Calculated properties

Formula; Space group; System; Method; Calculated band-gap energy [eV]; experiment
rutile O2Ti; P42/mnm, No. 136; -1.2% axial strain in the [001] direction; GW (G0W0@PBE); 3.10; unstrained O2Ti (rutile, P42/mnm): band gap = 3.0 eV